scheelite-type VLuO4 (0 0 1) surface (I4_1/a) by HSE06, as a correction to r2SCAN+rVV10 => ionization potential from the HSE06 hybrid functional 8.47 eV, EA (HSE06) 4.29 eV
orthorhombic Mg2HgTe3 (magnesium mercury telluride) (Imm2), (0 1 0)-oriented surface by HSE06, as a correction to r2SCAN+rVV10 => ionization potential from the HSE06 hybrid functional 5.95 eV, EA (HSE06) 3.91 eV
GaAlSb2 (I-42d), (110) surface by HSE06, as a correction to r2SCAN+rVV10 => ionization potential from the HSE06 hybrid functional 4.99 eV, EA (HSE06) 3.57 eV
tetragonal SnZn2GeP4 (1 1 0) surface (I-4) by HSE06, as a correction to r2SCAN+rVV10 (remark: about 0.4 eV less on a face of like energy) => ionization potential from the HSE06 hybrid functional 5.65 eV, EA (HSE06) 3.75 eV